compound & space group & system & theory & result \\
\hline
HfK$_{2}$TeO$_{6}$ & No. 225 & uniaxially strained by -2.4% along [001] & HSE06+BSE & ground-state direct-exciton binding energy 0.626 eV; refractive index n at 589 nm with electron-hole interaction 2.013 \\
ZrNiF$_{6}$ & No. 225 & - & AM05 & computed band-gap energy 1.06 eV \\
NbSbP2O10 & P4mm & - & r2SCAN+D3(BJ)-ATM & lowest zone-center optical phonon frequency (negative if imaginary) -92.31 cm⁻¹; average electronic part of the relative permittivity 3.690; long-wavelength refractive index n$_{∞}$ averaged over polarisation directions 1.921; birefringence n$_{∥}$ − n$_{⊥}$ relative to the optic axis 0.018 \\
zirconium carbide & No. 191 & - & revTPSS & DOS near E$_{F}$ (about ±0.2 eV) 0.485 states/eV per atom \\
CeHI$_{2}$ & No. 194 & - & r2SCAN+D3(BJ) & average volume per atom 28.9 Å³/atom \\
Cu$_{4}$PtCa & No. 187 & - & SCAN & DOS near E$_{F}$ (about ±0.2 eV) 0.278 states/eV per atom \\
beta-tungsten diphosphide & - & - & PBEsol & e-ph coupling constant 0.199; electronic mean free path at T = 300 K 15.94 nm \\
Al$_{2}$Ga$_{3}$N$_{3}$As$_{2}$ & No. 160 & - & r²SCAN & unit-cell parameter a 3.468 Å; unit-cell parameter c 43.66 Å; density 4.983 g/cc; average distance from each atom to its closest neighbor 2.019 Å \\